Compound  Space group  System  Theory  Remark  Result
gaseous SnH3Et  -  name: ethyltrihydridotin  r²SCAN-D4//ωB97X-D3(BJ)  not checked against measurements; the ion is at best metastable  adiabatic electron affinity -0.38 eV; anion vertical detachment energy 0.98 eV
gaseous PCl(OtBu)  -  name: (tert-butoxo)chlorophosphorus  ωB97M-V//ωB97X-D3(BJ)  not checked against measurements  adiabatic electron affinity 1.10 eV
gaseous WCl2  -  name: tungsten dichloride  B2GP-PLYP-D3(BJ)//ωB97X-D3(BJ)  not checked against measurements; a ground state's spin is unsure  vertical ionization energy 8.17 eV; adiabatic ionization energy 7.91 eV; vertical electron affinity 1.78 eV; adiabatic electron affinity 2.03 eV; anion vertical detachment energy 2.07 eV
gaseous Si(NMe2)(OEt)  -  name: (dimethylamido)(ethoxo)silicon  ωB97M-V//ωB97X-D3(BJ)  -  ground-state spin multiplicity 1
zinc-blende GaAs  F-43m  P on As's site, neutral  r²SCAN + T-matrix  not checked against measurements  resonant phonon-scattering frequency 3.5 THz
α-cristobalite SiO2(101) with 4.9 single silanols per nm²  -  reaction O-TaCl4* + GeH4 → O-TaHCl3* + GeH3Cl (ligand swap with a co-reactant; following O-H* + TaCl5 → O-TaCl4* + HCl; the grafted Ta is bonded to one O and one OH of the surface), 1.63 nm² cell  rev-vdW-DF2//r²SCAN+rVV10  not checked against measurements  adsorption energy before reaction (negative if bound) -0.25 eV; reaction energy (from the separated reactants to the separated products) 0.89 eV; reaction energy (from the separated reactants to the separated products, at the best site found) 0.72 eV; reaction energy (from the separated reactants to the adsorbed products, before desorption) 0.50 eV; desorption energy of the gaseous product 0.38 eV
rutile SnO2  P42/mnm  Al on Sn's site, charge 0, spin 1/2, about C2v symmetry, nucleus: Sn with 6 O at 2.06 to 2.09 Å, 4.86 Å from the atom with the most spin, mean of 4 alike  HSE06 hybrid DFT  the isotropic part lacks core polarization  isotropic ¹¹⁹Sn hyperfine coupling a 11.4 MHz; axial ¹¹⁹Sn hyperfine coupling b (A∥ = a + 2b) -0.59 MHz
aqueous-phase conversion of [Al(H₂O)₆]³⁺ to [Al(C₂H₄NO₂)(H₂O)₄]²⁺ by uptake of C₂H₄NO₂⁻ and loss of 2 H₂O  -  ligand, in any protonation state: acetohydroxamate  ωB97M-V/SMD//B3LYP-D4 with 12 explicit outer waters  this method missed its lab check; the method's mean absolute error on like measurements is 1.8 log units  log10 of the binding constant at 25 °C 10.3; standard Gibbs energy of reaction at 25 °C -58.8 kJ/mol
CuAl2  I4/mcm  randomly placed interstitial N atoms, 6.2 per 100 lattice sites  r²SCAN on PBEsol geometries  -  rough share of the projected density of states at the Fermi level (on Cu) 54 %; rough share of the projected density of states at the Fermi level (on Al) 41 %; rough share of the projected density of states at the Fermi level (on N) 6 %
gas-phase DEA reaction SbHCl₂ + e⁻ → SbHCl + Cl⁻  -  -  r²SCAN-D4//ωB97X-D3(BJ)  not checked against measurements  thermochemical threshold energy at 0 K -0.27 eV
clean Si(100)-p(2×2) with buckled dimers  -  C atom (bonded to 3 H and C) of intact adsorbed acetic acid, adsorbate coverage of 0.85 per nm²  PBEsol ΔSCF on r²SCAN+rVV10 geometries  -  core-level C 1s binding energy (from the vacuum level of the adsorbate-free surface, calibrated to one measured line) 289.43 eV
cleavage of the Si–O bond by aqueous HF₂⁻ in the Si(OH)₃-OSiH₃ cluster model of SiO₂  -  microsolvated by 2 extra waters, 1 mol/L etchant, associative route  DLPNO-CCSD(T)/CBS//B3LYP-D4 plus ωB97M-V/SMD solvation  this method missed its lab check  Gibbs energy barrier at 25 °C (largest rise from the reactants or any minimum reached first) 44.4 kJ/mol; log10 of the Eyring rate per bond in s⁻¹ (25 °C, 1 mol/L of etchant) 5.0